Benchmark for B2 PdBe (Pm-3m)

Density: calculated: LDA 8.99 g/cm³; r2SCAN+rVV10 8.69 g/cm³; PBEsol 8.747 g/cm³; r²SCAN 8.62 g/cm³; PBE 8.47 g/cm³ | experiment: 8.54 g/cm³ (X-ray density)